Computed values

B3LYP-D4/C-PCM predicts that Si–Si bond cleavage by HF in water at the (100)-like SiH2-Si edge site of the H-terminated Si10 cage cluster (associative pathway, 3 additional explicit waters, etchant concentration 1 mol/L) (remark: this method missed its lab check; rough, as its top isn't a saddle) has a Gibbs energy rise at 25 °C (between the two points that set ωB97M-V's barrier) of 122.7 kJ/mol.
LAK with a full core hole on r2SCAN geometries predicts that an O atom (of a hydroxyl; neighbours Zn at 2.00 Å (which has 4 O), In at 2.18 Å (6 O), In at 2.26 Å (6 O); H at 1.011 Å; 1.01 Å from the defect) at interstitial H (charge +1; as a hydroxyl; nearest metals Zn at 2.3 Å, In at 2.6 Å, In at 2.7 Å, In at 2.8 Å and In at 2.8 Å) in amorphous In-Zn oxide (In:Zn = 2:1) (remark: such values missed their lab check; a learned potential made the glass) has a shift of the onset of the O K-edge absorption (relative to the same atom without the defect) of 1.94 eV and a shift of the centroid of the O K-edge absorption (relative to the same atom without the defect) of 1.65 eV.
HSE06 gives vacant O site in amorphous In–Nb oxide (In:Nb = 5:1) (Fermi level at the conduction band minimum (CBM), statistics over 12 possible electron trap sites) (remark: a learned potential made the glass; not checked against measurements; single trapped electrons weren't searched, and may be lower in hybrids) a share of sites whose stable charge is +2 of 75 % and a share of sites whose stable charge is 0 of 25 %.
r2SCAN molecular dynamics gives the W knock-on in WS2 (2H form, struck atom bound to 6 sulfur atoms, supercell of 150 atoms at 0 K on the r2SCAN+rVV10 lattice, initial momentum approx. 3° off [-1010] and 38° off the direction toward a bonded neighbour, its line passing 1.5 Å from the S site 1.9 Å further on) (remark: may be off, as a trajectory didn't conserve energy well) a farthest excursion of the struck atom (after a recoil of 32.6 eV) of 4.02 Å.
transition-state theory on r2SCAN+rVV10 with RPBE's prefactor predicts that one adsorbed Mn atom on an Fe(100) substrate (remark: this method missed its lab check on barriers; functionals disagree on its spin) has a rate per path of hopping in the easiest direction (25 °C) of 260000 s⁻¹, a rate per path of hopping in the easiest direction (100 °C) of 6.3e+06 s⁻¹, a rate per path of hopping in the easiest direction (250 °C) of 2.4e+08 s⁻¹ and a rate per path of hopping in the easiest direction (400 °C) of 1.8e+09 s⁻¹.
DD-PBE0 on HSE06 geometries predicts that C on O's site next to Ta on Hf's site in HfZrO4 in Pc (polar orthorhombic phase, Hf and Zr in alternate (001) planes, charge 0, spin 1/2, on the O site with 2 Hf and 1 Zr at a mean 2.11 Å, about C1 symmetry, nucleus: O with 2 Hf at 2.05 to 2.15 Å and 1 Zr at 2.14 Å, 2.72 Å from the atom with the most spin) (remark: this charge is never the stable one) has an isotropic ¹⁷O hyperfine coupling a of -16.7 MHz, an axial ¹⁷O hyperfine coupling b (A∥ = a + 2b) of -6.28 MHz, a quadrupole coupling eQVzz/h of ¹⁷O of 1.64 MHz and a net spin on the atom (in its Voronoi cell) of 0.041 electrons.
optB86b-vdW on r2SCAN geometries predicts that a palladium-on-osmium substitution (Pd_Os) in AlOs in No. 221 (remark: not checked against measurements) has a solution energy (against bulk Pd and bulk Os) of -1.16 eV.
DD-r2SCAN predicts that the fluorine–vacancy complex (F_O–V_O) in alpha-Al2O3 (overall spin moment 0 μB when the defect charge is +1, 1 μB when it is 0, metastable arrangement when it is +1) (remark: such values missed their lab check) has an emission width at 0 K (hole capture at charge 0) of 0.71 eV.
HSE06-D3(BJ)//r2SCAN+rVV10 gives the reaction N-H* + Si2Cl6 → N-Si(SiCl3)Cl2* + HCl (first ligand exchange; SiCl3 = trichlorosilyl) on AlN(10-10), with one NH2 on each top Al and one H on each top N (0.93 nm² cell) (remark: not checked against measurements) an adsorption energy before reaction (negative if bound) of -1.69 eV, a reaction energy (from the separated reactants to the separated products) of -0.59 eV, a reaction energy (from the separated reactants to the separated products, at the best site found) of -0.86 eV, a reaction energy (from the separated reactants to the adsorbed products, before desorption) of -2.20 eV and a desorption energy of the gaseous product of 1.61 eV.
r2SCAN ΔSCF gives an In atom (with a share of the trapped electrons; neighbours O at 2.17, 2.19, 2.25, 2.43 and 2.57 Å; nearest metal Zn at 2.69 Å; 1.89 Å from the defect) at an O vacancy (charge 0; the missing O was bonded to 2 In and 2 Zn; nearest metals Zn at 1.6 Å, In at 1.9 Å, In at 2.4 Å, Zn at 2.6 Å and Ga at 3.3 Å) in amorphous In-Ga-Zn oxide (In:Ga:Zn = 1:1:2) (remark: not checked against measurements; a learned potential made the glass) a core-level In 3d binding-energy shift (relative to its element's mean in the defect-free film) of -0.07 eV.
LAK on r2SCAN geometries predicts that an H atom (neighbours Ga at 1.61 Å (which has 3 O), In at 2.33 Å (4 O); nearest O at 2.37 and 2.56 Å) at an O vacancy with one H 2.8 Å away (charge 0; as H on metal; the missing O was bonded to 1 In and 2 Ga; the metals nearest to the vacant site are Ga at 2.1 Å, In at 2.2 Å, Ga at 2.6 Å, In at 2.8 Å and Ga at 3.2 Å) in amorphous In-Ga oxide (In:Ga = 1:5) (remark: not checked against measurements; a learned potential made the glass; this form is never the stable one in HSE06) has an isotropic ¹H hyperfine coupling of 26 MHz, a principal ¹H hyperfine value (smallest in size) of 23.2 MHz, a principal ¹H hyperfine value (middle in size) of 24.6 MHz and a principal ¹H hyperfine value (largest in size) of 30.2 MHz.
PBE0-D3(BJ)/SMD//B3LYP-D4 predicts that the breaking of the Ti-O bond in a cluster model of TiO2, Ti(OH)3-OTi(OH)3, on reaction with F⁻ in the aqueous phase (extra explicit waters: 3, etchant: 1 M, path: new group binds to the metal first) (remark: this method missed its lab check; the change with temperature is unreliable; the metal has fewer neighbors than in many solids, so may react far more easily than its film; the metal may hold too few waters; ωB97M-V's barriers on metals are below measured ones; forms with a further bridge, which can be much lower, were left out) has a log10 of the Eyring rate per bond in s⁻¹ (80 °C, 1 mol/L of etchant) of 3.6.
rev-vdW-DF2 gives gaseous C24H43O5Sb (SMILES CC[O][Sb]12([O]C(C(C)(C)C)=CC(C(C)(C)C)=[O+]1)[O]C(C(C)(C)C)=C[C-](C(C)(C)C)[O]2) (from the C2/c crystal, 4 f.u. per primitive cell, disorder replaced by an ordered model) a dipole moment of 2.00 D and a mean Sb-O bond length of 2.194 Å.
optB88-vdW//rev-vdW-DF2 gives the reaction Co(Me-amd)2* → Co(CH3NC(CH3)NCH2)(Me-amd)* + H* on Co/Si-terminated CoSi(100) precovered with 2.6 N(CH3)2 per nm² (1.56 nm² cell, Me-amd: N,N'-dimethylacetamidinate) (remark: the same calculation in rev-vdW-DF2 missed its lab check on clean surfaces' barriers) an activation barrier from the adsorbed reactant of 1.24 eV and an energy of the transition state relative to the gas-phase reactant of -1.65 eV.
r2SCAN+rVV10 predicts that yttrium- and fluorine-doped tetragonal Hf0.5Zr0.5O2 (space group P42/nmc) with Y on 12.5% of the cation sites and F on 6.25% of the anion sites (zero pressure, one Hf14Zr14Y4O60F4 SQS) (remark: the tetragonal cell is distorted, and is tetragonal only on average) has an effective coordination number of Y of 7.5, a mean bond length of Y of 2.305 Å, an effective coordination number of Hf of 6.6, a mean bond length of Hf of 2.134 Å, an effective coordination number of Zr of 6.7 and a mean bond length of Zr of 2.153 Å.
r2SCAN predicts that a Zn atom (bonded to 3 O and 1 H; to 4 O without the defect; 1.76 Å from the defect) at an O vacancy holding one H (charge +1; as H on metal; the missing O was bonded to 1 Ga and 2 Zn; nearest metals Ga at 1.7 Å, Zn at 1.9 Å, Zn at 3.3 Å, Zn at 3.3 Å and Ga at 3.3 Å) in amorphous Ga-Zn oxide (Ga:Zn = 1:2) (remark: not checked against measurements; a learned potential made the glass; without the cell's charged background, about 0.2 eV higher per unit of positive charge; with the core hole its sign may differ) has an initial-state Zn 1s binding-energy shift (relative to its element's mean in the defect-free film) of 0.98 eV and an initial-state Zn 1s binding-energy shift (relative to the same atom without the defect) of 0.81 eV.
RPBE//rev-vdW-DF2 predicts that H2O* → OH* + H* on Ir(211) precovered with 14.6 F/nm² (A = 1.09 nm²) (remark: the layer has a lower arrangement that the search missed; the barrier may be too high, as the path starts above the reactants' lowest state; the layer rearranges into a higher form than its reference, and a lower one may exist) has an activation barrier from the adsorbed reactant of 3.11 eV, an energy of the transition state relative to the gas-phase reactant of 1.73 eV and an energy of the transition state less that on the clean surface, both relative to the gas of 1.38 eV.
PBEsol (partly with r2SCAN force constants) + T-matrix predicts that a silicon-on-zinc substitution (Si_Zn) in zinc-blende ZnSe in No. 216 (q = +2) (remark: not checked against measurements; the defect's scattering is probably a little low; a charged defect's resonance can depend on the cell's size) has a lowest resonant phonon-scattering frequency (sharp or broad, from the scattering phase shifts) of 2.8 THz.
LAK on r2SCAN geometries predicts that an O atom (bonded to 3 In; to 4 In without the defect; 3.38 Å from the defect) at an O vacancy (charge +2; the missing O was bonded to 2 In and 1 Zn; nearest metals Zn at 1.7 Å, In at 2.5 Å, In at 2.6 Å, In at 3.4 Å and In at 3.5 Å) in amorphous In-Ga-Zn oxide (In:Ga:Zn = 10:1:1) (remark: such values missed their lab check; a learned potential made the glass) has a quadrupole coupling C_Q of ¹⁷O of 4.91 MHz.
optB88-vdW//rev-vdW-DF2 gives the reaction CH3C(CH2)CH2* → tmm* + H* on Hf/N-terminated HfN(100) (tmm: trimethylenemethane) (remark: the same calculation in rev-vdW-DF2 missed its lab check) an activation barrier from the adsorbed reactant of 1.27 eV.
HSE06 predicts that a chromium-on-gallium substitution (Cr_Ga) in ZB GaAs (lowest-energy structure taken separately for each charge) has a change in formation energy at a hydrostatic volume change of -1.5% (charge -1, Fermi level at the valence band top) of 26 meV, a change in formation energy at a hydrostatic volume change of +1.5% (charge -1, Fermi level at the valence band top) of -27 meV, a change in formation energy at -2% biaxial strain in the (001) plane in the most favourable orientation (charge -1, Fermi level at the valence band top) of -116 meV, a change in formation energy at +2% biaxial strain in the (001) plane in the most favourable orientation (charge -1, Fermi level at the valence band top) of -302 meV, a change in formation energy at -1% strain under uniaxial stress along [110] in the most favourable orientation (charge -1, Fermi level at the valence band top) of -71 meV and a change in formation energy at +1% strain under uniaxial stress along [110] in the most favourable orientation (charge -1, Fermi level at the valence band top) of -74 meV.
r2SCAN+rVV10 predicts that the band of the bend of OH bonded to Si (mixed with the Si-O stretch of OH bonded to Si; motion of the slab's own bonds; the higher in wavenumber of 2 such; 2 modes per cell) at the reacting site before the step O-SiMe3* + MoO2Cl2 → O-MoO2Cl* + SiMe3Cl (earlier: SiMe3(NMe2) binds at O-H and loses NMe2 as HNMe2) on α-cristobalite SiO2(101) with 4.9 single silanols per nm² (1.6 nm² cell) (remark: such values missed their lab check in r2SCAN+rVV10) has a harmonic wavenumber (intensity-weighted mean) of 976 cm-1.
r2SCAN + T-matrix gives a boron-on-antimony substitution (B_Sb) in zinc-blende GaSb (q = -2) (remark: not checked against measurements; the defect's scattering is probably a little low; a charged defect's resonance can depend on the cell's size) a lowest resonant phonon-scattering frequency (sharp or broad, from the scattering phase shifts) of 2.8 THz.
HSE06 ΔSCF on r2SCAN+rVV10 geometries gives an F atom (bonded to Si; one of 2 alike) of intact adsorbed SiF4 on hydroxylated (001) surface of anatase TiO2 with 4.7 terminal OH groups per nm² (surface concentration Γ = 0.78 nm⁻²) (remark: not checked against measurements; the real surface's full reconstruction is left out) a core-level F 1s binding-energy shift (relative to F bonded to Si in gaseous SiF4) of -2.41 eV.